First-principles data

formula, case, method, remark, initial-state indium 1s core-electron binding energy minus its mean value in the film without defects [eV], defect-induced initial-state shift in the In 1s binding energy of the same atom [eV]
a-InGaZnO (In:Ga:Zn = 2:3:1), "In atom (bonded to 6 O; 3.51 Å from the defect) at an O vacancy holding two H (charge 0; as two H on metals; the missing O was bonded to 1 In, 2 Ga and 1 Zn; nearest metals Ga at 2.0 Å, Ga at 2.2 Å, In at 2.3 Å, Zn at 2.8 Å and Ga at 3.4 Å)", r2SCAN meta-GGA, not checked against measurements; a learned potential made the glass; with the core hole its sign may differ, -0.40, 0.14